Simulation summary

am-InGaZnO4, O atom (bonded to 1 In, 1 Ga and 2 Zn; 2.86 Å from the defect) at interstitial H (charge -1; as a hydroxyl; nearest metals Ga at 2.5 Å, In at 2.6 Å, Zn at 2.8 Å, Zn at 2.9 Å and In at 3.1 Å) by r²SCAN (remark: such values missed their lab check; a learned potential made the glass; it may ionize in a larger cell; metals trap two of the electrons, and in HSE06 such forms are almost never as stable as charge +1) -> C_Q(¹⁷O) -1.56 MHz, electric field gradient asymmetry parameter 0.10